Computed values

compound, space group, case, theory, average distance between S and its 5 nearest neighbours [Å], average distance between Se and its 5 nearest neighbours [Å]
Pb₃SeSI₂, P2/m, 2 + 2 superlattice, r²SCAN, 2.934, 3.012